Computed values

L21 ScCu₂In, +1% (001) biaxial strain | HSE06 hybrid DFT | mean density of states in a window of roughly ±0.2 eV centred on E_F: 0.286 states/eV per atom | Fermi-surface average of v_F: 7.358 10⁵ m/s | E_strain: 1.336 meV/atom | average in-plane normal stress (+ tensile, − compressive): 1.178 GPa